adsorbate-free AlSb(110), reaction SiH4(g) → SiH3* + H* (dissociative adsorption; SiH3 goes to the Sb atom and H to the Al atom) at two bonded surface atoms (bare Al and bare Sb), 1.61 nm² surface cell; r²SCAN+rVV10 (remark: not checked against measurements); reactant adsorption energy (negative if bound) -0.39 eV; reaction energy relative to the separated reactants -0.60 eV
(NH₂ + H)/AlN(101̄0) at a coverage of one NH₂ on each surface Al and one H on each surface N, reaction N-AlEt2* + NH2 → N-AlEt(CH2CH2)* + NH3 (hydrogen abstraction by a radical; following N-H* + AlEt3 → N-AlEt2* + C2H6; the grafted Al is bonded to one N and one NH2 of the surface), 0.93 nm² supercell; HSE06-D3(BJ)//r²SCAN+rVV10 (remark: not checked against measurements; no other adsorption site was searched); E_ads before reaction (negative = bound) -0.36 eV
β-Si₃N₄(0001) (θ_Cl = 6.0 nm⁻², θ_NH = 6.0 nm⁻²), etch step Cl2(g) → Cl (near the surface, with no covalent bond to it) + Cl (on the site's own Si), with the surface's Si-Cl parted, which frees Cl, where Cl isn't free, but shares its unpaired electron with Cl, 2.6 Å away (the first reaction of Cl2 near the Si-N back bond (to *N) of (*N)2(*NH)SiCl), 1.50 nm² surface cell; HSE06-D3(BJ)//r²SCAN+rVV10 (remark: not checked against measurements); reactant adsorption energy before reaction (negative means binding) -0.23 eV; reaction energy from the separated reactants to the product 2.07 eV
Ge(100)-(2×1):H with one H per dimer atom, etch step Br2(g) → Br (on a further H) + Br (on the site's own Ge and its neighbour Ge), with the surface's Ge-Ge (the named bond) and Ge-H parted, which frees HBr (the first reaction of Br2 near the Ge-Ge dimer bond of (*Ge)2(*GeH)GeBr), 1.28 nm² surface cell; r²SCAN+rVV10 (remark: not checked against measurements); E_ads of the reactant (negative if bound) -0.43 eV; reaction energy from separated reactants to product -1.14 eV
(101)-oriented alpha-cristobalite SiO₂ with a silanol number of 4.9 OH/nm2 (all single silanols), reaction O-WF4(OH)* + H2O → O-WF3(OH)2* + HF (co-reactant's ligand exchange; following O-H* + WF6 → O-WF5* + HF and then O-WF5* + H2O → O-WF4(OH)* + HF; the grafted W is bonded to one O of the surface), 1.63 nm² supercell; rev-vdW-DF2//r²SCAN+rVV10 (remark: not checked against measurements); E_ads before reaction (negative = bound) -0.82 eV; overall reaction energy ΔE (isolated reactants → isolated products) 0.28 eV; final-state energy with the by-product desorbed, referenced to the isolated reactants (best site found) 0.23 eV; reaction energy ΔE from non-interacting reactants to adsorbed products, desorption not included -0.26 eV; desorption energy of the gaseous byproduct 0.54 eV
LiF(100), ligand transfer F* + AlCl(CH3)2 → Cl* + AlF(CH3)2, which hands Cl to a top Li atom (originally bonded to 5 F), 1.18 nm² surface cell; RPBE//r²SCAN+rVV10 (remark: not checked against measurements); reactant adsorption energy before reaction (negative means binding) -0.46 eV; overall reaction energy, separated reactants to separated products 0.24 eV
otherwise H-saturated diamond(001)-2×1 slab, reaction H(g) + NH2* → NH* + H2(g) (abstraction by a radical) at a surface C atom, neighbouring C capped by H, 1.01 nm² simulation cell; RPBE//r²SCAN+rVV10 (remark: not checked against measurements); reactant adsorption energy (negative if bound) 0.07 eV; reaction energy ΔE, separated reactants → separated products -0.46 eV; product-complex energy relative to the separated reactants (products adsorbed, not yet desorbed) -0.46 eV; desorption energy E_des (gaseous product) -0.01 eV
Si(111), with one F on each top Si atom, etch step (*Si)3SiF + NF3(g) → (*Si)2SiF2 + *Si(NF2) (NF3 breaking the Si-Si back bond), 1.15 nm² cell; r²SCAN+rVV10 (remark: not checked against measurements); reactant adsorption energy before reaction (negative means binding) -0.19 eV; ΔE (separated reactants → product, best site) -1.39 eV
hydroxylated h-La₂O₃(0001) with 10.0 OH/nm², reaction O-H* + AlMe3 → O-AlMe2* + CH4 (first ligand exchange), 1.20 nm² surface cell; ωB97M-V//r²SCAN+rVV10 (remark: not checked against measurements); reactant adsorption energy (negative if bound) -2.30 eV
hydroxylated MgO(111), with 13.1 bridging OH per nm², reaction O-H* + Ti(NMe2)4 → O-Ti(NMe2)3* + HNMe2 (first ligand exchange), 0.91 nm² supercell; rev-vdW-DF2//r²SCAN+rVV10 (remark: not checked against measurements); E_ads before reaction (negative = bound) -0.72 eV; overall reaction energy ΔE (isolated reactants → isolated products) -0.94 eV; final-state energy with the by-product desorbed, referenced to the isolated reactants (best site found) -1.01 eV; reaction energy ΔE from non-interacting reactants to adsorbed products, desorption not included -0.96 eV; desorption energy of the gaseous byproduct 0.02 eV
clean CuO(111) surface, ligand transfer O* + Hacac → O-H* + acac*, which hands acac to a top Cu atom (originally bonded to 3 O), 1.39 nm² surface cell; HSE06-D3(BJ)//r²SCAN+rVV10 (remark: not checked against measurements; r2SCAN+rVV10 distorts this crystal's cell); reactant adsorption energy before reaction (negative means binding) -1.17 eV; reaction energy from the separated reactants to the product -1.81 eV; E_product − E_reactants, with the surface in its lowest-energy form found -2.34 eV
m-HfO₂(001), clean surface, etch step CF3I(g) → CF3 (on 1 O) + I (on 2 Hf), with the surface's O-Hf and Hf-O formed, and O-Hf and Hf-O parted (CF3I breaking its C-I bond), 1.06 nm² surface cell; ωB97M-V//r²SCAN+rVV10 (remark: not checked against measurements; the surface is metastable, as it has a lower form); reactant adsorption energy before reaction (negative means binding) -0.75 eV; reaction energy from the separated reactants to the product -3.31 eV